First-principles data

## the gas-phase silylation MoOF4 + SiHCl3 → MoO(SiCl3)F3 + HF
transition-state theory with Eckart tunneling on r2SCAN-D4//ωB97X-D3(BJ) (ωB97X-V for some structures) results
remark: not checked against measurements
log10 of the high-pressure-limit rate constant (cm³ molecule⁻¹ s⁻¹) at 100 °C: -40.1
log10 of the high-pressure-limit rate constant (cm³ molecule⁻¹ s⁻¹) at 200 °C: -34.8
log10 of the high-pressure-limit rate constant (cm³ molecule⁻¹ s⁻¹) at 300 °C: -31.3
log10 of the high-pressure-limit rate constant (cm³ molecule⁻¹ s⁻¹) at 400 °C: -28.7

## protonolysis channel of the gas-phase TiI₄ + CH₃C(O)OH reaction leading to Ti(CH₃C(O)O)I3 + HI
transition-state theory with Eckart tunneling on PBE0-D3(BJ)//ωB97X-D3(BJ) results
remark: the same calculation in ωB97M-V missed its lab check on rates
log10 of the high-pressure-limit rate constant (cm³ molecule⁻¹ s⁻¹) at 100 °C: -16.7
log10 of the high-pressure-limit rate constant (cm³ molecule⁻¹ s⁻¹) at 200 °C: -16.1
log10 of the high-pressure-limit rate constant (cm³ molecule⁻¹ s⁻¹) at 300 °C: -15.8
log10 of the high-pressure-limit rate constant (cm³ molecule⁻¹ s⁻¹) at 400 °C: -15.5

## the gas-phase reaction Al(CH3CH(CH3)O)(CH3)2 + SiCl(OSiH3)3 → Al(CH3)2Cl + Si(OSiH3)3(OCH(CH3)2), second reactant: a molecular model of a chloride; surface modeled: silica
transition-state theory with Eckart tunneling on PBE0-D3(BJ)//ωB97X-D3(BJ) results
remark: not checked against measurements; overstated, as the saddle lies below the reactants
log10 of the high-pressure-limit rate constant (cm³ molecule⁻¹ s⁻¹) at 100 °C: -15.1
log10 of the high-pressure-limit rate constant (cm³ molecule⁻¹ s⁻¹) at 200 °C: -15.6
log10 of the high-pressure-limit rate constant (cm³ molecule⁻¹ s⁻¹) at 300 °C: -16.0
log10 of the high-pressure-limit rate constant (cm³ molecule⁻¹ s⁻¹) at 400 °C: -16.1

## the gas-phase protolysis Al(C2H5)3 + CH3CH2OH → Al(CH3CH2O)(C2H5)2 + C2H6
transition-state theory with Eckart tunneling on PBE0-D3(BJ)//ωB97X-D3(BJ) results
remark: the same calculation in ωB97M-V missed its lab check on rates; overstated, as the saddle lies below the reactants
log10 of the high-pressure-limit rate constant (cm³ molecule⁻¹ s⁻¹) at 100 °C: -11.1
log10 of the high-pressure-limit rate constant (cm³ molecule⁻¹ s⁻¹) at 200 °C: -12.0
log10 of the high-pressure-limit rate constant (cm³ molecule⁻¹ s⁻¹) at 300 °C: -12.5
log10 of the high-pressure-limit rate constant (cm³ molecule⁻¹ s⁻¹) at 400 °C: -12.9

## vapor-phase ligand metathesis of SiBr₄ with BCl₃ giving SiBr₃Cl and BBrCl₂
transition-state theory with Eckart tunneling on r2SCAN-D4//ωB97X-D3(BJ) results
remark: not checked against measurements
log10 of the high-pressure-limit rate constant (cm³ molecule⁻¹ s⁻¹) at 100 °C: -34.6
log10 of the high-pressure-limit rate constant (cm³ molecule⁻¹ s⁻¹) at 200 °C: -30.4
log10 of the high-pressure-limit rate constant (cm³ molecule⁻¹ s⁻¹) at 300 °C: -27.6
log10 of the high-pressure-limit rate constant (cm³ molecule⁻¹ s⁻¹) at 400 °C: -25.6

## homogeneous gas-phase protolytic reaction between GeCl₃NH₂ and NH₃ producing GeCl₂(NH₂)₂ and HCl
transition-state theory with Eckart tunneling on ωB97M-V//ωB97X-D3(BJ) results
remark: this method missed its lab check on rates
log10 of the high-pressure-limit rate constant (cm³ molecule⁻¹ s⁻¹) at 100 °C: -19.4
log10 of the high-pressure-limit rate constant (cm³ molecule⁻¹ s⁻¹) at 200 °C: -18.3
log10 of the high-pressure-limit rate constant (cm³ molecule⁻¹ s⁻¹) at 300 °C: -17.5
log10 of the high-pressure-limit rate constant (cm³ molecule⁻¹ s⁻¹) at 400 °C: -17.0

## the gas-phase ligand exchange Mo(CH2CHCH2)4 + Si2H6 → MoH(CH2CHCH2)3 + CH2CHCH2SiH2SiH3
transition-state theory with Eckart tunneling on PW6B95-D3(BJ)//ωB97X-D3(BJ) results
remark: not checked against measurements; part of the path wasn't followed, so the barrier may be higher
log10 of the high-pressure-limit rate constant (cm³ molecule⁻¹ s⁻¹) at 100 °C: -30.9
log10 of the high-pressure-limit rate constant (cm³ molecule⁻¹ s⁻¹) at 200 °C: -27.4
log10 of the high-pressure-limit rate constant (cm³ molecule⁻¹ s⁻¹) at 300 °C: -25.1
log10 of the high-pressure-limit rate constant (cm³ molecule⁻¹ s⁻¹) at 400 °C: -23.4

## gas-phase ligand exchange BBr3 + Al(N(CH3)2)3 → BBr2N(CH3)2 + Al(N(CH3)2)2Br
transition-state theory with Eckart tunneling on r2SCAN-D4//ωB97X-D3(BJ) results
remark: not checked against measurements; in ωB97M-V at 300 °C it's limited by collisions, so only an upper bound; overstated, as the saddle lies below the reactants; the pair may be trapped as a complex
log10 of the high-pressure-limit rate constant (cm³ molecule⁻¹ s⁻¹) at 100 °C: -9.7
log10 of the high-pressure-limit rate constant (cm³ molecule⁻¹ s⁻¹) at 200 °C: -9.6
log10 of the high-pressure-limit rate constant (cm³ molecule⁻¹ s⁻¹) at 300 °C: -9.6
log10 of the high-pressure-limit rate constant (cm³ molecule⁻¹ s⁻¹) at 400 °C: -9.5

## the gas-phase oxygen transfer Pt(CH3)2(CO) + N2O → PtO(CH3)2(CO) + N2
transition-state theory with Eckart tunneling on ωB97M-V//ωB97X-D3(BJ) results
remark: this method missed its lab check on rates; a lower saddle may exist; a far lower saddle may exist
log10 of the high-pressure-limit rate constant (cm³ molecule⁻¹ s⁻¹) at 100 °C: -32.4
log10 of the high-pressure-limit rate constant (cm³ molecule⁻¹ s⁻¹) at 200 °C: -28.3
log10 of the high-pressure-limit rate constant (cm³ molecule⁻¹ s⁻¹) at 300 °C: -25.6
log10 of the high-pressure-limit rate constant (cm³ molecule⁻¹ s⁻¹) at 400 °C: -23.6

## the gas-phase protolysis PtClI(CO)2 + HI → PtI2(CO)2 + HCl
transition-state theory with Eckart tunneling on ωB97M-V//ωB97X-D3(BJ) results
remark: this method missed its lab check on rates
log10 of the high-pressure-limit rate constant (cm³ molecule⁻¹ s⁻¹) at 100 °C: -20.4
log10 of the high-pressure-limit rate constant (cm³ molecule⁻¹ s⁻¹) at 200 °C: -19.0
log10 of the high-pressure-limit rate constant (cm³ molecule⁻¹ s⁻¹) at 300 °C: -18.1
log10 of the high-pressure-limit rate constant (cm³ molecule⁻¹ s⁻¹) at 400 °C: -17.4

## the gas-phase abstraction SnCl2 + CH3 → SnCl + CH3Cl
transition-state theory with Eckart tunneling on CCSD(T)//ωB97X-D3(BJ) results
remark: this method's rates of abstraction were about tenfold off measurements; a large T1 diagnostic; its basis overbinds saddles with such heavy atoms, so the barrier is probably too low
log10 of the high-pressure-limit rate constant (cm³ molecule⁻¹ s⁻¹) at 100 °C: -23.5
log10 of the high-pressure-limit rate constant (cm³ molecule⁻¹ s⁻¹) at 200 °C: -21.2
log10 of the high-pressure-limit rate constant (cm³ molecule⁻¹ s⁻¹) at 300 °C: -19.7
log10 of the high-pressure-limit rate constant (cm³ molecule⁻¹ s⁻¹) at 400 °C: -18.6

## gas-phase protolysis Cu(dmap)2 + (CH3)2NNH2 → Cu(CH3N(CH3)NH)(dmap) + Hdmap, Hdmap: 1-dimethylamino-2-propanol, dmap: 1-dimethylamino-2-propoxide
transition-state theory with Eckart tunneling on PW6B95-D3(BJ)//ωB97X-D3(BJ) results
remark: the same calculation in ωB97M-V missed its lab check on rates
log10 of the high-pressure-limit rate constant (cm³ molecule⁻¹ s⁻¹) at 100 °C: -19.9
log10 of the high-pressure-limit rate constant (cm³ molecule⁻¹ s⁻¹) at 200 °C: -19.1
log10 of the high-pressure-limit rate constant (cm³ molecule⁻¹ s⁻¹) at 300 °C: -18.6
log10 of the high-pressure-limit rate constant (cm³ molecule⁻¹ s⁻¹) at 400 °C: -18.3

## the gas-phase protolysis HfI4 + (CH3)3CNH2 → Hf((CH3)3CNH)I3 + HI
transition-state theory with Eckart tunneling on PBE0-D3(BJ)//ωB97X-D3(BJ) results
remark: the same calculation in ωB97M-V missed its lab check on rates
log10 of the high-pressure-limit rate constant (cm³ molecule⁻¹ s⁻¹) at 100 °C: -21.6
log10 of the high-pressure-limit rate constant (cm³ molecule⁻¹ s⁻¹) at 200 °C: -20.2
log10 of the high-pressure-limit rate constant (cm³ molecule⁻¹ s⁻¹) at 300 °C: -19.3
log10 of the high-pressure-limit rate constant (cm³ molecule⁻¹ s⁻¹) at 400 °C: -18.6

## vapor-phase oxidative addition (OA) step CuI + CH₃CH₂I → Cu(C₂H₅)I₂
transition-state theory with Eckart tunneling on CCSD(T)//ωB97X-D3(BJ) results
remark: the same calculation in ωB97M-V missed its lab check on rates; a large T1 diagnostic; needs a change of spin, so may be far slower; may be far slower at low pressure; a path in another spin may be far faster; backside and radical paths weren't searched; its basis overbinds saddles with such heavy atoms, so the barrier is probably too low
triplet-channel log₁₀[k∞(100 °C)/(cm³ molecule⁻¹ s⁻¹)]: -42.6
triplet-channel log₁₀[k∞(200 °C)/(cm³ molecule⁻¹ s⁻¹)]: -36.3
triplet-channel log₁₀[k∞(300 °C)/(cm³ molecule⁻¹ s⁻¹)]: -32.2
triplet-channel log₁₀[k∞(400 °C)/(cm³ molecule⁻¹ s⁻¹)]: -29.3

## gas-phase protolysis NbH3Cp2 + HI → NbH2Cp2I + H2
transition-state theory with Eckart tunneling on r2SCAN-D4//ωB97X-D3(BJ) results
remark: the same calculation in ωB97M-V missed its lab check on rates
log10 of the high-pressure-limit rate constant (cm³ molecule⁻¹ s⁻¹) at 100 °C: -18.2
log10 of the high-pressure-limit rate constant (cm³ molecule⁻¹ s⁻¹) at 200 °C: -17.0
log10 of the high-pressure-limit rate constant (cm³ molecule⁻¹ s⁻¹) at 300 °C: -16.1
log10 of the high-pressure-limit rate constant (cm³ molecule⁻¹ s⁻¹) at 400 °C: -15.5

## gas-phase protolysis Sc(Me-amd)Cp2 + N2H4 → Sc(NH2NH)Cp2 + HMe-amd, HMe-amd: N,N'-dimethylacetamidine, Me-amd: N,N'-dimethylacetamidinate
transition-state theory with Eckart tunneling on r2SCAN-D4//ωB97X-D3(BJ) results
remark: the same calculation in ωB97M-V missed its lab check on rates; overstated, as the saddle lies below the reactants
log10 of the high-pressure-limit rate constant (cm³ molecule⁻¹ s⁻¹) at 100 °C: -17.4
log10 of the high-pressure-limit rate constant (cm³ molecule⁻¹ s⁻¹) at 200 °C: -15.4
log10 of the high-pressure-limit rate constant (cm³ molecule⁻¹ s⁻¹) at 300 °C: -14.4
log10 of the high-pressure-limit rate constant (cm³ molecule⁻¹ s⁻¹) at 400 °C: -14.3